Simulation summary

Calculations on the H_i–V_Sb pair in GaSb (charge +2, atom: Sb with 4 Ga at 2.61 to 2.69 Å, 4.4 Å from the defect) with HSE06 ΔSCF on r2SCAN geometries (remark: such values missed their lab check, which had only other elements; one k-point can split like atoms by about 0.3 eV) yield a core-level Sb 3d binding-energy shift (relative to the perfect crystal) of 0.50 eV. Calculations on In on Ge's site next to Sb on Ge's site in diamond-cubic Ge (Fd-3m) (at the measured lattice, charge 0, atom: Sb with 3 Ge at 2.60 Å and 1 In at 2.74 Å, part of the defect) with HSE06 ΔSCF on r2SCAN geometries (remark: such values missed their lab check, which had only other elements; one k-point can split like atoms by about 0.3 eV) yield a core-level Sb 3d binding-energy shift (relative to Sb on Ge's site at charge +1) of -0.55 eV.